Formula & Space group & Functional & Remark & E_mix (ref. HfZrO4 and HfTiO4, both Pban) [meV/atom] \\
\hline
Hf2ZrTiO8 & P-42m & HSE & doubtful: it includes the strain energy of another functional's geometry & -9.184 \\